Calculated properties

- isolated slab with 5 metal-atom layers built from bulk ferroelectric Pca21 Hf₀.₅Zr₀.₅O₂ in the (111) orientation, polar axis along c, alternating Hf and Zr planes, 1 HF adsorbed per 45 Å² surface cell on each side: r2SCAN+rVV10 (remark: not checked against measurements) interlayer spacing between cation layers 1 and 2 (numbered from the positively polarized surface) 2.904 angstrom, interlayer spacing between cation layers 2 and 3 (numbered from the positively polarized surface) 2.974 angstrom, interlayer spacing between cation layers 3 and 4 (numbered from the positively polarized surface) 2.975 angstrom, interlayer spacing between cation layers 4 and 5 (numbered from the positively polarized surface) 2.956 angstrom
- alpha-aluminum(III) oxide, Re_Al defect: r2SCAN meta-GGA (remark: the spin is unsure) number of unpaired electrons per defect of charge -2 0.0, local magnetic moment on the Re atom in charge state +3, within its PAW sphere 0.80 Bohr magnetons, local magnetic moment on the Re atom in charge state +2, within its PAW sphere 1.63 Bohr magnetons, local magnetic moment on the Re atom in charge state +1, within its PAW sphere 2.51 Bohr magnetons, local magnetic moment on the Re atom in charge state 0, within its PAW sphere 1.71 Bohr magnetons, local magnetic moment on the Re atom in charge state -1, within its PAW sphere 0.87 Bohr magnetons
- gas-phase dissociation Si(tBu)F2⁺ → SiF2 + tBu⁺: ωB97M-V//ωB97X-D3(BJ) (remark: not checked against measurements; unsure, as CCSD(T) disagrees) dissociation energy at 0 K 0.67 eV
- reaction AlH(iPr-amd)* → AlH* + iPr-amd* on Al/Ni-terminated NiAl(110), iPr-amd: N,N'-diisopropylacetamidinate: harmonic transition-state theory on rev-vdW-DF2 (remark: this method missed its lab check on barriers; the saddle has no imaginary mode on a rigid slab) decadic logarithm of the forward rate coefficient in s⁻¹ at 200 °C -8.2, decadic logarithm of the forward rate coefficient in s⁻¹ at 300 °C -4.8, decadic logarithm of the forward rate coefficient in s⁻¹ at 400 °C -2.4, lg(k_rev/s⁻¹) at 300 °C, site-normalised, unit coverages 3.8
- gaseous tris(N,N'-diisopropylformamidinato)indium (In(iPr-fmd)3), C atom (bonded to H, N and 2 C; one of 6 alike), isolated molecular species: HSE06 ΔSCF on r2SCAN+rVV10 geometries (remark: its lab check passed, but lacked some of these elements) C 1s CEBE (vs. vacuum, calibrated to one measured line) 290.93 eV, ΔBE(C 1s) vs. gas-phase CH₄ (reference C bonded to 4 H) 0.08 eV
- molecular O₂ interstitial defect in amorphous InZnO (In/Zn = 1/5), void-adjacent site where it sits as triplet O₂ in charge state 0, one O not bonded to any metal, the other bonded to Zn at 2.34 Å: HISS (remark: a learned potential made the glass; not checked against measurements, and a related check on crystals missed; one site in one model; includes a lasting rearrangement of the glass) U_eff 1.97 eV
- amorphous In-Ga-Zn oxide (In:Ga:Zn = 4:2:3), In atom (bonded to 5 O and 1 H; to 5 O without the defect; 2.09 Å from the defect) at interstitial H (charge -1; as H on metal; nearest metals In at 1.7 Å, In at 2.1 Å, Zn at 2.9 Å, Ga at 3.0 Å and In at 3.1 Å): HSE06 on r2SCAN geometries (remark: such values missed their lab check, which had only other elements; a learned potential made the glass; usually not the lowest form at this charge) C_Q(¹¹⁵In) -146 MHz
- monoclinic (P21/c) HfO2 with Y on 6.25% of the cation sites and Ta on 6.25% of the cation sites, stress-free, one quasi-random Hf28Y2Ta2O64 cell: r2SCAN+rVV10 theoretical density 9.888 g/cc, effective polar phonon frequency 341 cm^-1
- ZnO (0001) facet (wurtzite, fluorinated, bridging F density 5.6 nm⁻²) after an areal HF uptake of 7.4 nm⁻², removal of one surface atom as H2O(g), simulation cell with a 1.08 nm² cross-section parallel to the surface: HSE06//r2SCAN+rVV10 (remark: not checked against measurements; a rebuilt layer, which a real surface needn't reach; an upper bound; the polar slab has an unscreened field) ΔE_rem (minimum over sites found, any ligands supplied by the surface) 0.76 eV
- initially bare monoclinic ZrO2(-111), after adsorbing 0.8 HCl per nm², 1.33 nm² cell: r2SCAN+rVV10 E_HOMO of the slab (vs. vacuum level) -6.96 eV, LUMO level of the slab relative to vacuum -2.85 eV
- Si(OH)₂F–OSiH₃ + H2O (aqueous Si–O cleavage assisted by H₃PO₄, SiO₂ cluster model), 3 added explicit waters, c(etchant) = 1 mol/L, along the associative path: ωB97M-V/C-PCM//B3LYP-D4 (remark: this method missed its lab check) TS4 Gibbs energy ΔG referenced to the separate reactants at 25 °C (Si–O bond rupture) 48.2 kJ/mol, G_rel of the product complex (25 °C, reference: infinitely separated reactants) 26.1 kJ/mol
- amorphous In-Zn-O with In:Zn = 1:1, O atom (bonded to 2 In and 2 Zn; 3.20 Å from the defect) at an O vacancy holding one H (charge +1; as H on metal; the missing O was bonded to 4 In; nearest metals In at 2.1 Å, In at 2.1 Å, In at 2.4 Å, In at 2.5 Å and In at 3.6 Å): r2SCAN meta-GGA (remark: such values missed their lab check; a learned potential made the glass) C_Q (e²qQ/h) of ¹⁷O -1.81 MHz, η_Q 0.69